DFT results

a-InGaZnO (In:Ga:Zn = 2:1:3), O atom (of a hydroxyl; neighbours Zn at 2.05 Å (which has 5 O), Zn at 2.06 Å (5 O), In at 2.21 Å (6 O); H at 0.985 Å; 0.98 Å from the defect) at interstitial H (charge -1; as a hydroxyl; nearest metals In at 2.3 Å, In at 2.5 Å, Zn at 2.5 Å, Zn at 2.6 Å and Zn at 2.7 Å)
functional: LAK ΔSCF on r2SCAN geometries
remark: a learned potential made the glass; metals trap two of the electrons, and in HSE06 such forms are almost never as stable as charge +1; without the cell's charged background, about 0.2 eV higher per unit of positive charge
O 1s XPS binding energy shift vs. the mean over O atoms in the defect-free film: 0.75 eV

α-cristobalite SiO2(101) with 4.9 single silanols per nm², Sb atom (in C8H23OSb2Si2; bonded to O and Sb, and to O of the surface) of the adsorbed product of the step O-Sb(OEt)2* + Sb(SiMe3)3 → O-Sb(OEt)(Sb(SiMe3)2)* + SiMe3(OEt) (earlier: Sb(OEt)3 binds at O-H and loses OEt as EtOH), coverage 0.61 per nm²
functional: r2SCAN ΔSCF on r2SCAN+rVV10 geometries
remark: not checked against measurements; the product may have lower forms; less sure, as electrons probably drifted into a level that the hole pulls down
core-level Sb 3d5/2 binding-energy shift (relative to Sb bonded to 3 O in gaseous Sb(OEt)3): -0.41 eV
final-state (screening) part of the Sb 3d5/2 shift (relative to Sb bonded to 3 O in gaseous Sb(OEt)3): -1.26 eV